Calculated properties

formula, space group, case, theory, remark, result
ZnMgCaSi2, #119, -, r²SCAN, -, N(E) within ~0.2 eV of EF 0.255 states/eV per atom; Voigt–Reuss–Hill shear modulus 38.39 GPa; VRH-averaged elastic modulus E 96.36 GPa; elastic tensor component C11 119.8 GPa; elastic tensor component C12 33.14 GPa; elastic tensor component C13 36.69 GPa
MoSe2, #12, under biaxial strain of +0.75% in the (100) plane, vdW-DF2, -, strain energy 1.141 meV per atom; ⟨σ∥⟩ (tension positive) 1.116 GPa
Co3AgNbTa, #160, -, r²SCAN, "doubtful: the cells may be in different spin or electronic states, so their differences needn't come from the stated change", V/N 13.7 A^3/atom
Ag5Cu3, I4mm, -, PET-MAD-S 1.6 (machine-learned potential), -, bulk modulus B0 101 GPa
IrPtCo3Al5, P4mm, -, HSE06, doubtful: it includes the strain energy of another functional's geometry, enthalpy of formation -0.73 eV/atom
MoB4, #71, -, GGA-PBEsol, -, V/N 8.4 A^3/atom
TiSiC2, #160, "R3m ordering, 12% unlike pairs", r²SCAN, -, V/N 11.7 A^3/atom
YSF, P63/mmc, -, GGA-PBEsol, -, hole eff. mass (directional harmonic avg.) 0.586 m_0
Ag2Pt5Zr, #139, same cell size and shape as ZrPt5Cu2, r²SCAN, -, bulk modulus B0 309 GPa
BaSrTa2O6, P4/mmm, -, GGA-PBEsol, -, N(E) within ~0.2 eV of EF 0.239 states/eV per atom
Pb3Ti2O5F4, I4/mmm, -, r²SCAN, -, calculated bandgap energy 2.07 eV
Ni4Co5, #139, applied [001]–[110] shear of +2.25%, GGA-PBEsol, -, mean nearest-neighbour (NN) spacing 2.415 Å; shortest center-to-vertex distance in the Ni coordination polyhedron 2.415 Å; maximum first-shell Ni–neighbour separation r_max 2.490 Å